{"compound": "CuBiH4", "space_group": "Cmmm, #65", "method": "PBE+D3(BJ)", "longest H bond length in the first coordination shell [Å]": 2.151}
{"compound": "kieserite-type H2CoSeO5", "system": "-1% biaxial strain in the (001) plane", "method": "PBE", "longest H bond length in the first coordination shell [Å]": 1.001, "lattice strain perpendicular to the (001) planes [%]": 0.679}
{"compound": "MgHgH3F", "space_group": "Amm2, #38", "system": "at 8 GPa", "method": "PBEsol", "longest H bond length in the first coordination shell [Å]": 2.032, "dilatation ΔV/V [%]": -13.32}
{"compound": "Li2ZnTiH8", "space_group": "P-1", "system": "+3% uniaxial strain along [001]", "method": "PBEsol", "longest H bond length in the first coordination shell [Å]": 2.302, "average Poisson strain [%]": -0.323}